First-principles data

Crystal; Space group; Method; Lowest q = 0 optical phonon frequency ν_opt (minus sign if imaginary) [1/cm]
magnesium zirconium iridium silicide MgZrIr6Si4; P6/mmm; PET-OMat-S (machine-learned potential); -117.2